{"compound": "amorphous oxide with a metal composition of In:Ga:Zn = 10:1:1", "system": "O atom (bonded to 4 In; 2.96 Å from the defect) at interstitial H (charge -1; as H on metal; nearest metals In at 1.8 Å, In at 2.1 Å, In at 2.8 Å, In at 2.8 Å and In at 2.8 Å)", "method": "r²SCAN", "remark": "such values missed their lab check; a learned potential made the glass; usually not the lowest form at this charge; the sign means little, as η is near 1", "¹⁷O QCC (C_Q) [MHz]": -1.71, "EFG asymmetry parameter η": 0.94}
{"compound": "isolated neutral N–Zn atom pair", "system": "lowest state found, referenced to the free atoms", "method": "scalar-relativistic LDA", "remark": "not checked against measurements", "E_int at R = 0.125 Å [eV]": 10059.0, "E_int at R = 0.15 Å [eV]": 7254.1, "E_int at R = 0.2 Å [eV]": 4105.8, "E_int at R = 0.25 Å [eV]": 2548.0, "E_int at R = 0.3 Å [eV]": 1702.9, "E_int at R = 0.35 Å [eV]": 1192.3}
{"compound": "amorphous organosilicate dielectric (SiCOH) averaging 0.67 methyl groups per silicon atom (simulated as Si27C18O45H54)", "system": "one CH4 molecule, site of lowest insertion energy in one supercell, nearest atom of the unperturbed glass 3.05 Å from its center, tightest contact H–H 2.53 Å, thermal motion neglected", "method": "r²SCAN+rVV10", "remark": "the glass is a bond-switching model", "QTAIM charge of the molecule [e]": 0.00, "r_max (longest bond in the molecule) [angstrom]": 1.092, "max. atomic displ. (host atoms) [angstrom]": 0.30, "strain energy E_strain of the host glass [eV]": 0.01}
{"compound": "a-Si3N4 with 4.3 NH2/nm² and 4.3 NH/nm²", "system": "reaction C7H5O2* + H* → C6H6 + CO2* at a full inhibitor layer of benzoic acid (bound by PhCOOH + NH2* → C7H5O2* + NH3; 4.3 per nm²), 1.16 nm² surface unit cell", "method": "rev-vdW-DF2//r²SCAN+rVV10", "remark": "r2SCAN+rVV10 missed its lab check on layers' densities and losses; its edge-sharing tetrahedra may be unusually reactive; one patch of a glass that a learned potential made; the slab has a lower form", "energy barrier to reaction [eV]": 3.62, "ΔE_rxn to the adsorbed products [eV]": 0.24, "reaction energy including product desorption [eV]": 0.74, "energy of desorption of the volatile product [eV]": 0.50}
{"compound": "gaseous PhNHMe", "system": "name: N-methylaniline", "method": "ωB97X-D3(BJ)", "ZPE correction [eV]": 3.997}
{"compound": "gaseous SiCl3(OtBu)", "system": "name: (tert-butoxy)trichlorosilane", "method": "ωB97X-D3(BJ)", "ZPE correction [eV]": 3.633}
{"compound": "O-loss channel forming CH3⁻ in DEA to gaseous OCH3", "system": "parent molecule: methoxy radical", "method": "PBE0-D3(BJ)//ωB97X-D3(BJ)", "remark": "not checked against measurements", "thermochemical threshold at 0 K [eV]": 4.00}
{"compound": "hydroxylated (-111) surface of monoclinic ZrO2 with 4.5 bridging OH groups per nm²", "system": "O atom (in HO2; bonded to O, and to 2 Zr of the surface; accepting an H bond from O) of reacted H2O2 (split into HO2 (on Zr) and H (on O)), at a coverage of 0.75/nm²", "method": "HSE06 ΔSCF on r²SCAN+rVV10 geometries", "remark": "not checked against measurements; other products may be lower; less sure, as electrons probably drifted into a level that the hole pulls down", "O 1s core-level shift with respect to O bound to H and another O in gaseous H2O2 [eV]": -3.88}
{"compound": "amorphous In-Ga-O with In:Ga = 3:1", "system": "O atom (neighbours In at 2.10 Å (which has 6 O), In at 2.13 Å (5 O), In at 2.20 Å (6 O), In at 2.48 Å (6 O); 2.49 Å from the defect) at interstitial H (charge -1; as H on metal; nearest metals In at 1.8 Å, In at 2.0 Å, Ga at 2.8 Å, In at 3.0 Å and Ga at 3.7 Å)", "method": "LAK ΔSCF on r²SCAN geometries", "remark": "not checked against measurements; a learned potential made the glass; usually not the lowest form at this charge; without the cell's charged background, about 0.2 eV higher per unit of positive charge", "XPS chemical shift ΔE_b of the O 1s level relative to its mean in the defect-free film [eV]": -0.68}
{"compound": "CHF3 on the fluorinated (001) surface of monoclinic HfO2 carrying 7.6 bridging F atoms per nm²", "system": "coverage 0.95 × 10¹⁴ cm⁻², molecular state", "method": "rev-vdW-DF2//r²SCAN+rVV10", "remark": "not checked against measurements; one of several forms of this termination; the surface is metastable, as it has a lower form", "E_ad (negative values indicate attraction to the surface) [eV]": -0.45}
{"compound": "HfO2 with the monoclinic P21/c structure, Yb acceptors on 12.5% of the cation sublattice, O-site vacancies (3.12%) providing charge compensation", "system": "unstressed, disorder represented by a single Hf28Yb4O62 quasirandom cell", "method": "PBEsol", "remark": "not checked against measurements", "mean optical dielectric constant": 4.79}
{"compound": "clean (0001) surface of ruthenium", "system": "reaction Hf(NMe2)4 → Hf(NMe2)3* + NMe2* (Hf(NMe2)4 = tetrakis(dimethylamido)hafnium) at a full inhibitor layer of butylamine (bound by BuNH2 → C4H10N* + ½ H2; 2.5 per nm²), 1.57 nm² surface unit cell", "method": "r²SCAN+rVV10", "remark": "not checked against measurements; from a constrained structure, not a true saddle; the inhibitors move aside, over an unknown barrier", "E_TS relative to the separated reactants [eV]": 1.43, "barrier height measured from the adsorbed state [eV]": 2.43, "E_TS(inhibited) − E_TS(uninhibited), each at its best site [eV]": 4.63}